Dissolved Pd in OsAl [Pm-3m] (rich limits set by the pure elements or spontaneous vacancies, ignoring other compounds) was studied in RPBE on r2SCAN geometries (remark: the same calculation in r2SCAN missed its lab check; this route is in doubt), where its equilibrium activation energy Q for diffusion via Os vacancies in the Os-rich limit, measured from its lowest-energy site equals 3.92 eV, its activation energy for Al-vacancy-mediated diffusion at equilibrium under Os-rich conditions, referenced to the most stable site equals 7.77 eV, its activation energy for Os-vacancy-mediated diffusion at equilibrium under Al-rich conditions, referenced to the most stable site equals 3.20 eV and its equilibrium activation energy Q for diffusion via Al vacancies in the Al-rich limit, measured from its lowest-energy site equals 9.94 eV.